formula	symmetry	system	theory	remark	result	measured
SrCaCu₂O₄	P4/mmm	-	r2SCAN+U	-	ΔHf -2.02 eV atom⁻¹	-
As2S5	P21/c	-	HSE06	-	theoretical minimum vertical gap between the valence and conduction bands 2.73 eV; theoretical fundamental gap including spin–orbit effects 2.68 eV	As2S5 (amorphous): optical gap 2.2 eV (optical absorption edge)
Ga₂GeTe	I4̄2d	-	G0W0@r2SCAN (with r2SCAN's spin-orbit coupling added)	-	theoretical direct bandgap Eg,dir (G0W0 with SOC) 0.81 eV; theoretical Eg,dir − Eg (G0W0+SOC) 0.00 eV	-
ZrFeAl	Cmcm	-	r²SCAN	-	V/N 16.2 A^3/atom	-
Rh2TaGa	Fm-3m	(111) surface	PBEsol	-	surface energy per unit area 1.75 J/m^2	-
Mg₂SnGeP₄	I4̄	-	r²SCAN	-	maximum directional lattice thermal conductivity at 300 K from the Boltzmann transport equation with r2SCAN 19.37 W/m·K; increase in κL from natural abundance to isotopically pure at 300 K in r2SCAN 5.7 %	-
CaAl₂P₂	P6₃/mmc	-	r2SCAN+rVV10	-	density 2.44 g/cm3; energy above the convex hull of competing phases 24 meV per atom; cohesive energy of the solid 4.25 eV atom⁻¹	-
K2NaTlO3	P21/c	-	G0W0@r2SCAN	-	theoretical smallest vertical QP gap minus fundamental QP gap (G₀W₀ without e–h interaction) 0.00 eV	-
Sr3Sc4O9	R3	temperature: 300	HSE06	-	HSE06 κph(300 K) along the crystallographic c axis from the Peierls–Boltzmann equation 2.78 W/m·K	-
(110) CsAsTe₂ surface	P2₁/c	-	r2SCAN+rVV10	-	surface energy per unit area 0.22 J/m^2	-
GeS₂ (germanium disulphide)	P4₂/nmc	-	a thermal average over PBEsol's bands (fitted to HSE06's)	-	hole conductivity effective mass (HSE06 bands) 1.074 m₀	-
(103) CaCu₂Si₂ surface	I4/mmm	-	PBEsol	-	surface energy per unit area 1.27 J/m^2	-
(112̄0) 9R metallic lithium surface	-	-	r²SCAN	-	work function φ 2.97 eV	Li (Im-3m): work function 3 eV
Ho₂Co₁₂Si₇	P6̄	-	r²SCAN	-	bulk modulus B0 178 GPa	-
Nb₂S₉	P1̄	-	r2SCAN+rVV10	-	κph,a (300 K, r2SCAN BTE) 2.56 W/m·K; phonon thermal conductivity along b at 300 K from r²SCAN Boltzmann transport calculations 2.23 W/m·K; c-axis lattice thermal conductivity at 300 K from the Boltzmann transport equation with r2SCAN 2.23 W/m·K; phonon mean free path at which the normalized cumulative κL reaches 0.5 (BTE with r2SCAN, T = 300 K) 30.7 nm; r2SCAN-BTE orientationally averaged lattice thermal conductivity at 300 K in the isotopically pure limit 2.62 W/m·K; proportion of heat-carrying phonon scattering due to four-phonon interactions in an r2SCAN BTE calculation at 300 K 11.5 %	-
ZnS	R3m	-	r²SCAN	-	density 4.13 g/cm3; energy above the convex hull of competing phases -599 meV per atom; cohesive energy of the solid 3.19 eV atom⁻¹	ZnS (wurtzite 2H, P63mc): density 4.089 g/cm³ (X-ray density); ZnS (zinc blende, F-43m): cohesive energy 609 kJ/mol
Er₃Cu₂Ga₃	Cmcm	-	r²SCAN	-	density 9.01 g/cm3; energy above the convex hull of competing phases 20 meV per atom; density of states at the Fermi energy 0.48 per eV per atom	-
LaNi₃Si₂	P6₃/mmc	-	r²SCAN	-	net magnetization 0.00 μ_B/atom	-
orthorhombic lanthanum scandium oxide	-	-	r2SCAN+rVV10	-	ΔHf -3.91 eV atom⁻¹	-
La2HgS4	C2/m	-	Boltzmann equation in r2SCAN	-	off-diagonal share of the lattice thermal conductivity at 300 K from r2SCAN Boltzmann transport 5.08 %; ratio of largest to smallest principal lattice thermal conductivity at 300 K from the phonon Boltzmann equation at the r²SCAN level 1.67; lowest directional κL at 300 K (r2SCAN, phonon BTE) 1.92 W/m·K; r2SCAN Boltzmann-equation mean phonon linewidth relative to frequency at 300 K 2.14 %; direction-averaged lattice contribution to the thermal conductivity at 300 K from Boltzmann transport theory at the r2SCAN level 2.72 W/m·K	-
NbPt₆Ga	Fm3̄m	-	r²SCAN	-	ωln 8.0 meV; λ⟨ω²⟩ (r2SCAN) 33 meV²	-
wolframite indium orthoniobate	-	-	HSE06+D3	-	ΔHf -2.34 eV atom⁻¹	-
Sr3SbBO3	P63/mmc	temperature: 300, mass of: Sr, mass: 300.0	Boltzmann equation in r2SCAN+rVV10, with Sr's mass set to 300	-	r2SCAN Boltzmann-transport lattice thermal conductivity κ_lat at 300 K, averaged over x, y and z, with the mass of one element artificially changed 2.64 W/m·K; phonon thermal conductivity κph in the highest-κ direction at 300 K, from the Boltzmann equation with r2SCAN and a modified mass for one element 2.78 W/m·K; r2SCAN BTE phonon thermal conductivity κph in the direction of poorest heat conduction at 300 K, with one element assigned a different mass 2.37 W/m·K; lattice thermal conductivity anisotropy κ_max/κ_min at 300 K with one element's mass changed (BTE, r2SCAN) 1.17; isotopically pure average lattice thermal conductivity at 300 K (r2SCAN, BTE, one element's mass changed) 2.75 W/m·K; mean phonon Γ/ω at 300 K (r2SCAN BTE, atomic mass of one species altered) 2.20 %	-
ZrSb	Cmcm	-	vdW-DF-cx	-	ΔHf -0.77 eV atom⁻¹	-
Dy₂RhGa₃	Cm	-	a learned potential, at 300 K with vibrations, on a structure that the potential relaxed and DFT didn't	-	volume at 300 K from a machine-learned potential including vibrational effects 19.62 A^3/atom	-
Ag₂CuSbS₄	I4̄2m	-	r²SCAN	without scattering by electrons	κph,a (300 K, r2SCAN BTE) 1.04 W/m·K; phonon thermal conductivity along b at 300 K from r²SCAN Boltzmann transport calculations 1.04 W/m·K; c-axis lattice thermal conductivity at 300 K from the Boltzmann transport equation with r2SCAN 0.67 W/m·K; r2SCAN-BTE orientationally averaged lattice thermal conductivity at 300 K in the isotopically pure limit 0.92 W/m·K; maximum directional lattice thermal conductivity at 300 K from the Boltzmann transport equation with r2SCAN 1.04 W/m·K	-
Zr₂Al₃	Fdd2	-	anisotropic Eliashberg theory in r2SCAN	-	anisotropic Eliashberg Tc (r2SCAN, with any spin-orbit correction) 0.0 K	-
CaPd₂Si	Pnma	-	r²SCAN	-	bulk modulus B0 109 GPa	-
(101) CuCd₂InSe₄ surface	I4̄2m	-	r²SCAN	-	surface energy per unit area 0.43 J/m^2	-
(210) Ca₂GaSbN₄ surface	Pmn2₁	-	r²SCAN	-	surface energy per unit area 1.07 J/m^2	-
YVO₂(SeO₃)₂	P2₁/c	-	r²SCAN	-	ΔHf -2.00 eV atom⁻¹	-
Ge2Se3	Pnma	-	r2SCAN+rVV10	-	modulus of rigidity 14 GPa; E-modulus 37 GPa	Ge2Se3 (amorphous): shear modulus 8.86 GPa (glass, listed for glass transition range)